Computed values

Q: What does rev-vdW-DF2 give for subsurface interstitial N under the Mo(100) surface (the most weakly bound atom of an adsorbed layer of 5.0 N atoms/nm² (4 per cell), with the others left on the surface, most stable site 2.15 to 4.3 Å deep)?
A: The N vib. freq. (fixed host, min. of 3 modes) is 429 1/cm, the N local vibrational mode (LVM) frequency, middle of three, host frozen is 429 1/cm and the N vibrational frequency (highest of three modes, frozen lattice) is 742 1/cm.

Task: estimate the r2SCAN+rVV10 result for a shorted capacitor of polar (Pca21) HfO2 (001) between Nb-ended NbN(111) electrodes (8 cation planes thick, rock-salt NbN strained to fit the film, abrupt single-domain model, polarization counted from cubic fluorite) (remark: this method missed its lab check; includes any change in the interface's bonding).
Answer: Φ<sub>n</sub>(P away from electrode) − Φ<sub>n</sub>(P toward electrode) -0.85 eV and effective interfacial screening length -0.059 Å

Task: estimate the r2SCAN+rVV10 result for the clean Ir(100) surface after uptake of 6.8 F atoms/nm² (1.18 nm² cell).
Answer: mean QTAIM (Bader) atomic charge of added F bonded to 2 Ir -0.58 e and mean F-Ir bond length for added F bonded to 2 Ir 2.079 Å

Q: What does PBEsol on HSE06 geometries give for the Si<sub>Zr</sub>–V<sub>O</sub> center in monoclinic ZrO<sub>2</sub> (charge -1, spin 1/2, on the O site with 3 Zr at a mean 2.09 Å, about C1 symmetry, nucleus: Zr with 6 O at 2.03 to 2.31 Å and 1 Si at 2.77 Å, 2.77 Å from the atom with the most spin) (remark: the isotropic part is numerically unsure by about 3 MHz; the isotropic part lacks core polarization)?
A: The isotropic hyperfine parameter a for zirconium-91 is -8.00 MHz.

Task: estimate the ωB97X-D3(BJ) result for the gas-phase protolysis SiH2I2 + CH3C(O)OH → SiHI2OC(CH3)(O) + H2.
Answer: entropy change of the reaction at 298 K and 1 bar -54.0 J/(mol K) and reaction zero-point energy change ΔE<sub>ZPE</sub> -19.7 kJ mol⁻¹

Task: estimate the RPBE ΔSCF on r2SCAN+rVV10 geometries result for an F atom (bonded to Sn, and to Cu of the surface; one of 3 alike) of intact adsorbed SnF4 on uncovered (111) face of copper (coverage 1.14 per nm²) (remark: not checked against measurements; partly dissociated, with a bond stretched by over 18%).
Answer: F 1s BE shift (after adding the work function of the surface without adsorbates, reference: F attached to Sn in SnF<sub>4</sub> vapor) -4.51 eV

Task: estimate the r2SCAN result for W migration by the interstitial mechanism in wurtzite BeO in P63mc (path: the lowest for long-range travel within one plane, charge +2) (remark: a rival form or path lies close; not checked against measurements).
Answer: migration volume ΔV<sub>m</sub> = ∂E<sub>m</sub>/∂P 2.7 Å3

Task: estimate the DD-r2SCAN result for a vacancy of Si next to interstitial H in beta-Si3N4 in P63/m (net spin 1 μB at charge -2 and 0 μB at charge -3) (remark: one charge is never the lowest (negative U); such values missed their lab check).
Answer: full width at half maximum of the emission band at 0 K for electron capture at charge -2 0.65 eV and spectral width of the emission at T = 0 K (h⁺ capture, initial q = -3) 0.52 eV

Task: estimate the r2SCAN on r2SCAN+rVV10 geometries result for a freestanding (-111)-oriented monoclinic ZrO<sub>2</sub> (P21/c) thin film with a thickness of 6 cation layers (2×1 cell, bare, doped with 2 Al for Zr and 1 O vacancy per 89 Å² cell, dopants in the second cation layer) (remark: not checked against measurements).
Answer: solution energy E<sub>sol</sub> with respect to α-alumina and monoclinic ZrO<sub>2</sub> 1.408 eV per Al and dopant-induced shift in the vacuum-level step ΔE<sub>vac</sub> (dopant side minus far side) -0.21 eV

Task: estimate the HSE06 result for the Al<sub>Ga</sub>–H<sub>i</sub> center in wurtzite GaN in P6<sub>3</sub>mc (net spin 1 μB at charge 0 and 0 μB at charge -1) (remark: one charge is never the lowest (negative U); the pair isn't bound at some charges).
Answer: acceptor ionization energy (0/−) 1.90 eV and (0/−) level's depth below the conduction band minimum 1.31 eV

Q: What does harmonic transition-state theory on optB88-vdW//rev-vdW-DF2 give for the reaction Zr(cyclo[C(CH2)CHCHCHCH])(CH3O)(MeCp)(CH3)* → Zr(CH3O)(MeCp)(CH3)* + cyclo[C(CH2)CHCHCHCH]* on Si-terminated ZrSi2(021) (axes c < a < b) (remark: the same calculation in rev-vdW-DF2 missed its lab check on barriers)?
A: The decadic logarithm of the forward rate coefficient in s⁻¹ at 200 °C is -1.9, the decadic logarithm of the forward rate coefficient in s⁻¹ at 300 °C is 0.7, the decadic logarithm of the forward rate coefficient in s⁻¹ at 400 °C is 2.5 and the log10(k<sub>rev</sub>/s⁻¹) at 300 °C, per site at unit coverages is -6.3.

Q: What does HSE06-D3(BJ)//r2SCAN+rVV10 with a ωB97M-V cluster correction give for the etch step (*CH2)SiF3 + HCl(g) → *CH3 + SiClF3(g) (HCl breaking the last Si-C back bond) on α-cristobalite SiO2(101) with 4.9 single silanols per nm² (1.63 nm² cell) (remark: not checked against measurements)?
A: The adsorption energy E<sub>ads</sub> before reaction (negative = exothermic) is -0.45 eV, the relative energy of the separated products (separated reactants = 0) is -0.47 eV, the final-state energy relative to the separated reactants (products still adsorbed) is -0.68 eV and the desorption energy E<sub>des</sub> of the volatile product is 0.22 eV.

Task: estimate the r2SCAN+rVV10 result for a top Hf atom (originally bonded to 6 F) carrying 3 Me2amd (the surface has 3 F fewer; Me2amd = N,N'-dimethylacetamidinate) on (-111)-oriented HfF<sub>4</sub> surface (1.78 nm² cell) (remark: a state may be metastable).
Answer: Bader charge of the Hf atom 2.66 e, net Bader charge of all ligands -1.45 e, displacement of the Hf atom toward the vacuum 0.64 Å, shortest Hf–surface bond length 2.15 Å and number of surface bonds retained by the Hf atom 2

Task: estimate the HSE06 result for a Si vacancy near the Si<sub>2</sub>N<sub>2</sub>O/Si(001) interface (3.5 Å into the Si from interface 1, at a site bonded to 4 Si) (remark: one site in one model; a broken-symmetry spin state).
Answer: total spin magnetic moment (q = 0) 0.00 μ_B, shortest Si–Si internuclear distance across the vacancy with defect charge q = 0 3.86 Å and largest Hirshfeld atomic magnetic moment, on Si, in charge state 0 0.51 μ_B

Q: What does PBEsol give for the W/TaN/W sandwich with bcc (110) metal and a 7-plane, N-terminated B1 TaN(111) interlayer (listed from the bottom up, matched at 6:5:6 surface cells, strained by up to 1.3%, each crystal's close-packed rows turned from the last one's by 19° then 19°) (remark: the same calculation in r2SCAN missed its lab check; an idealized interface)?
A: The work of adhesion per unit area between the lower tungsten crystal and TaN is 3.18 J/m².

Task: estimate the HSE06+rVV10 on r2SCAN+rVV10 geometries result for single Cs atom on free-standing monolayer 1H-WSe<sub>2</sub> with a V_WSe6 vacancy complex (one W and its six Se neighbours missing) (remark: the same calculation in r2SCAN+rVV10 missed its lab check; the empty opening is metastable).
Answer: binding energy at the most stable site, relative to the free atom (positive = bound) 3.73 eV, E<sub>TS</sub> − E<sub>free</sub> atom for penetration through the sheet -2.61 eV, energy at the most stable site relative to an adatom on the pristine sheet -2.31 eV and energy of the penetration transition state referenced to the adatom on the pristine sheet -1.19 eV

Q: What does optB88-vdW//rev-vdW-DF2 give for SiH<sub>3</sub>CH<sub>3</sub> on IrSi(011) (axes b < a < c), Si termination, precovered with 5.1 F per nm² (1.57 nm² cell) (remark: the same calculation in rev-vdW-DF2 missed its lab check on clean surfaces; it may split as it lands)?
A: The ΔE<sub>ads</sub> (negative for stable adsorption) is -0.81 eV.

Q: What does PBEsol give for BAs in F-43m (in shear on (001) along [110], other stresses relaxed)?
A: The true stress in shear at 1.4% strain is 2.10 GPa, the true stress in shear at 3.5% strain is 5.25 GPa, the true stress in shear at 7% strain is 10.4 GPa, the true stress in shear at 10.5% strain is 15.2 GPa, the true stress in shear at 14% strain is 19.6 GPa and the true stress in shear at 17.5% strain is 23.5 GPa.

Task: estimate the ωB97M-V//ωB97X-D3(BJ) result for the gas-phase dissociative electron attachment e⁻ + YCl2(NEt2) → YCl2⁻ + NEt2 (remark: not checked against measurements).
Answer: thermochemical threshold at 0 K 2.25 eV

Q: What does r2SCAN give for a Ga atom (bonded to 4 O at 1.82 to 1.88 Å) in amorphous multicomponent oxide with In, Ga and Zn cations in a mole ratio of 5:1:6 (defect-free, quenched sample 6) (remark: such values missed their lab check; a learned potential made the glass)?
A: The ⁷¹Ga C_Q is -9.1 MHz and the asymmetry η<sub>Q</sub> of the quadrupole coupling tensor is 0.18.

Q: What does r2SCAN give for one La interstitial in porous carbon-doped oxide (SiCOH) with a methyl-to-Si ratio of 2/3 (charge 0, mean over cells' lowest sites) (remark: the glass is a bond-switching model)?
A: The Bader effective charge of La, positive for electron loss is 1.93 e and the total spin moment of the cell is 1 μ_B.

Q: What does PBE0-D3(BJ)//ωB97X-D3(BJ) give for the gas-phase dissociation TiEt4 → TiEt3 + C2H5 (remark: not checked against measurements)?
A: The bond dissociation energy D_0 is 2.46 eV.

Task: estimate the ωB97M-V/C-PCM//B3LYP-D4 result for the oxidation of the Al–As bond in the AlAs cluster model AlCl2(H2O)-AsH2 by Br2 in aqueous solution (explicit solvation by 3 extra waters, 1 molar etchant, oxidation in more than one elementary step) (remark: this method missed its lab check; the change with temperature is unreliable; rough, as its top isn't a saddle; the metal has fewer neighbors than in many solids, so may react far more easily than its film; the metal may hold too few waters; ωB97M-V's barriers on metals are below measured ones).
Answer: per-bond log10 TST rate (rate in s⁻¹) for 1 M etchant at T = 80 °C 10.5

Task: estimate the ωB97X-D3(BJ) result for the oxidative addition reaction Ru(CH<sub>2</sub>CHCH<sub>2</sub>)<sub>2</sub> + CH<sub>3</sub>CH<sub>2</sub>I → Ru(CH<sub>2</sub>CHCH<sub>2</sub>)<sub>2</sub>(C<sub>2</sub>H<sub>5</sub>)I in the gas phase.
Answer: Hirshfeld charge of Ru in the first reactant 0.36 e, d(C–I) of the reacting bond in the second reactant 2.13 Å, BO_Mayer(C–I) of the reacting bond in reactant 2 1.03 and reaction-site C charge in the second reactant from Hirshfeld population analysis -0.08 e